## BaLu4O8Pb (Amm2, orthorhombic)
MACE-MPA-0 (machine-learned potential) results
remark: doubtful: the cell and its end members may not have kept one structure
energy of mixing ΔE_mix (reference states: BaLu2O4 and PbLu2O4, both in space group Cmcm): -4.299 meV/atom